PBE0-D3(BJ) gives the gas-phase reaction CrI → Cr + I a Cr-I distance to the leaving ligand in the reactant of 2.542 Å, a total Wiberg-Mayer bond order to the leaving ligand of 0.79, a relaxed force constant of the bond that breaks of 135 N/m, a Bader charge on the leaving ligand in the reactant of -0.60 e and an electronic dissociation energy to unrelaxed fragments of 279 kJ/mol.